intermetallic LaAu3InAl (No. 10); PET-OMat-S (machine-learned potential); bulk modulus: 89 GPa
InGaPAs (No. 115), biaxially strained by -1.2% in the (110) plane; HSE06@PBE; calculated band gap: 0.91 eV